Calculations on TaVH2Se4 [Pm] with r²SCAN+rVV10 yield a calculated density of 7.10 g/cm3, an energy relative to the most stable decomposition products of 30 meV/atom and a crystal binding energy relative to isolated atoms of 4.32 eV/atom.

Calculations on EuAlHO2 [P4/mmm] with r2SCAN meta-GGA yield a volume per atom of 10.5 Å³/atom.

Calculations on Na2ZnF4 [Fd-3m] with r2SCAN meta-GGA yield a calculated density of 3.43 g/cm3, an energy relative to the most stable decomposition products of 43 meV/atom and a crystal binding energy relative to isolated atoms of 3.80 eV/atom.

Calculations on H6 K2 Nb1 [P-62m] with r2SCAN meta-GGA yield a maximum spin polarization of the current over all directions of 0.0 %, a largest altermagnetic band splitting of 0.00 eV and an average AM spin splitting of 0.000 eV.

Calculations on Mn2 N3 Nb1 [Cmc2_1] with r2SCAN meta-GGA yield a calculated density of 5.26 g/cm3, an energy relative to the most stable decomposition products of 23 meV/atom and a crystal binding energy relative to isolated atoms of 5.36 eV/atom.

With r²SCAN+U, we obtain for B2 Ca1 Ni2 O6 [Pnnm] an E_f of -2.28 eV/atom.

As measured, TlMnCl3 (phase not stated) has a Néel temperature of 118 K (neutron scattering). Calculations on cubic perovskite TlMnCl3 [Pm-3m] (transition: Néel) with r²SCAN+U fit to orders, Monte Carlo yield a Néel point from a spin-model fit to magnetic orders of 105 K.

With r²SCAN+rVV10, we obtain for La1 O5 Sr1 Ta1 [C2] a calculated density of 7.45 g/cm3, an energy relative to the most stable decomposition products of 23 meV/atom and a crystal binding energy relative to isolated atoms of 7.09 eV/atom.

With r²SCAN+D4, we obtain for H6 Hg1 Si2 [P2_1/c] a non-dispersion-corrected lattice energy of 40.3 kJ mol⁻¹.

Calculations on Cs2Pd [Pnma] (no spin) with r²SCAN+rVV10 yield an E_f of 0.04 eV/atom.

With r²SCAN+rVV10, we obtain for N1 Se1 Ta1 [R-3m] a calculated difference between the minimum direct gap and the fundamental band gap of the freestanding monolayer of 0.13 eV, an ionisation energy of a free-standing layer of 5.48 eV, a vacuum-level shift from one side of a freestanding layer to the other of 0.00 eV, a calculated bulk-to-monolayer band-gap widening of 0.09 eV and a 2D magnetization M_2D of a freestanding layer of 0 μB per nm².

With r²SCAN+rVV10, we obtain for half-Heusler NbRuSb [F-43m] an E_f of -0.52 eV/atom.

With r2SCAN meta-GGA, we obtain for As2 Cs1 Na1 O6 [C2] a volume per atom of 19.3 Å³/atom.

With r2SCAN meta-GGA, we obtain for C1 N6 O20 Pr10 Si6 [P1] (remark: 4f moments left out) a magnetic moment per atom of 0.00 μB per atom.

With r²SCAN+rVV10, we obtain for Al1 S6 Zr3 [P321] a calculated density of 3.91 g/cm3, an energy relative to the most stable decomposition products of 170 meV/atom, a crystal binding energy relative to isolated atoms of 5.58 eV/atom and a total DOS at the Fermi energy of 0.11 per eV per atom.

Calculations on CdSbO2F [P4/nmm] with r2SCAN meta-GGA yield a calculated density of 6.40 g/cm3, an energy relative to the most stable decomposition products of 26 meV/atom and a crystal binding energy relative to isolated atoms of 3.73 eV/atom.